Calculated properties

Within DFT (PBEsol), hexagonal C₂MoSc (P6₃/mmc, No. 194) is found to have a crystallographic density D_x of 6.32 g cm⁻³, a ΔE vs. competing phases of -8 meV atom⁻¹ and a density of states at the Fermi level of 0.67 per eV per atom. hexagonal Cr₃N (P6₃22, No. 182) was studied in DFT (PBEsol), where its crystallographic density D_x equals 7.14 g cm⁻³, its ΔE vs. competing phases equals 28 meV atom⁻¹ and its density of states at the Fermi level equals 0.90 per eV per atom. rhombohedral CaNSr (R3m, No. 160) was studied in DFT (r2SCAN), where its crystallographic density D_x equals 2.94 g cm⁻³, its ΔE vs. competing phases equals 20 meV atom⁻¹, its E_coh equals 3.66 eV atom⁻¹ and its density of states at the Fermi level equals 0.27 per eV per atom. BP (P63/mmc) was studied in r2SCAN+rVV10, where its crystallographic density D_x equals 1.97 g cm⁻³, its ΔE vs. competing phases equals 444 meV atom⁻¹ and its E_coh equals 4.97 eV atom⁻¹. In experiments on BP (F-43m), the cohesive energy is 984 kJ/mol (heats of formation). In experiments on BP (cubic, F-43m), the density is 2.97 g/cm³ (theoretical density). Within DFT (r2SCAN), tetragonal NiPt₂V (I4/mmm, No. 139) is found to have a crystallographic density D_x of 15.37 g cm⁻³, an E_coh of 5.67 eV atom⁻¹ and a density of states at the Fermi level of 0.793 per eV per atom. cubic BaK₃Nb₄O₁₂ (Im-3m, No. 229) was studied in DFT (r2SCAN), where its crystallographic density D_x equals 5.21 g cm⁻³, its ΔE vs. competing phases equals 0 meV atom⁻¹, its E_coh equals 6.10 eV atom⁻¹ and its density of states at the Fermi level equals 0.15 per eV per atom. Within r2SCAN+U, triclinic AlFeO₈V₂ (P-1, No. 2) is found to have a crystallographic density D_x of 3.88 g cm⁻³ and a ΔE vs. competing phases of 33 meV atom⁻¹. TiSeI (P21/c) was studied in r2SCAN+rVV10, where its crystallographic density D_x equals 5.11 g cm⁻³, its ΔE vs. competing phases equals 75 meV atom⁻¹, its E_coh equals 4.13 eV atom⁻¹ and its density of states at the Fermi level equals 0.23 per eV per atom. Within r2SCAN+rVV10, BaPbSn2O6 (R3) is found to have a crystallographic density D_x of 8.18 g cm⁻³, a ΔE vs. competing phases of 24 meV atom⁻¹ and an E_coh of 5.04 eV atom⁻¹. cubic HOTm (F-43m, No. 216) was studied in DFT (r2SCAN), where its crystallographic density D_x equals 8.97 g cm⁻³ and its ΔE vs. competing phases equals -27 meV atom⁻¹. cubic MnRhTe (F-43m, No. 216) was studied in DFT (r2SCAN), where its crystallographic density D_x equals 8.20 g cm⁻³, its ΔE vs. competing phases equals 30 meV atom⁻¹, its E_coh equals 4.09 eV atom⁻¹ and its density of states at the Fermi level equals 0.43 per eV per atom. monoclinic Fe₅O₈ (Cc, No. 9) was studied in r2SCAN+U, where its crystallographic density D_x equals 4.86 g cm⁻³ and its ΔE vs. competing phases equals 84 meV atom⁻¹. Within DFT (r2SCAN), Zr3GaO (Cmcm) is found to have a crystallographic density D_x of 7.04 g cm⁻³, a ΔE vs. competing phases of -2 meV atom⁻¹, an E_coh of 6.05 eV atom⁻¹ and a density of states at the Fermi level of 0.47 per eV per atom. Within r2SCAN+rVV10, MgSn6Ge7Te14 (R3) is found to have a crystallographic density D_x of 6.21 g cm⁻³, a ΔE vs. competing phases of 37 meV atom⁻¹ and an E_coh of 3.27 eV atom⁻¹. Within DFT (r2SCAN), cubic Fe₁₆Ga₇GeSc₆ (Fm-3m, No. 225) is found to have a crystallographic density D_x of 6.44 g cm⁻³, a ΔE vs. competing phases of 109 meV atom⁻¹, an E_coh of 4.31 eV atom⁻¹ and a density of states at the Fermi level of 0.51 per eV per atom. Within DFT (r2SCAN), monoclinic HfN₆Ti₅ (C2/m, No. 12) is found to have a crystallographic density D_x of 7.03 g cm⁻³, a ΔE vs. competing phases of 21 meV atom⁻¹, an E_coh of 6.79 eV atom⁻¹ and a density of states at the Fermi level of 0.41 per eV per atom. Within DFT (r2SCAN), cubic AlN₈Ta₇ (Fm-3m, No. 225) is found to have a crystallographic density D_x of 14.07 g cm⁻³, a ΔE vs. competing phases of 373 meV atom⁻¹, an E_coh of 7.12 eV atom⁻¹ and a density of states at the Fermi level of 0.42 per eV per atom. Within r2SCAN+rVV10, rhombohedral Mg₂O₆SbTl (R3, No. 146) is found to have a crystallographic density D_x of 6.82 g cm⁻³ and a ΔE vs. competing phases of 7 meV atom⁻¹. monoclinic B₈V₃ (C2/m, No. 12) was studied in DFT (r2SCAN), where its crystallographic density D_x equals 4.66 g cm⁻³, its ΔE vs. competing phases equals 42 meV atom⁻¹, its E_coh equals 6.37 eV atom⁻¹ and its density of states at the Fermi level equals 0.25 per eV per atom. Within r2SCAN+rVV10, CsNaY3(O2)F9 (P1) is found to have a crystallographic density D_x of 4.29 g cm⁻³, a ΔE vs. competing phases of 86 meV atom⁻¹ and an E_coh of 5.53 eV atom⁻¹. Within DFT (r2SCAN), trigonal C₇Nb₃Ta₁₀Ti (P3, No. 143) is found to have a crystallographic density D_x of 12.71 g cm⁻³, a ΔE vs. competing phases of 5 meV atom⁻¹, an E_coh of 8.15 eV atom⁻¹ and a density of states at the Fermi level of 0.16 per eV per atom. rhombohedral BCuS (R3m, No. 160) was studied in r2SCAN+D4, where its crystallographic density D_x equals 4.49 g cm⁻³ and its ΔE vs. competing phases equals 430 meV atom⁻¹. cubic GaH₈Na₆ (Fm-3m, No. 225) was studied in DFT (PBEsol), where its crystallographic density D_x equals 1.74 g cm⁻³, its ΔE vs. competing phases equals 98 meV atom⁻¹ and its density of states at the Fermi level equals 0.15 per eV per atom. Within DFT (r2SCAN), Gd2FeOsB4 (P21/m) is found to have a crystallographic density D_x of 10.12 g cm⁻³, a ΔE vs. competing phases of 29 meV atom⁻¹, an E_coh of 6.18 eV atom⁻¹ and a density of states at the Fermi level of 0.19 per eV per atom.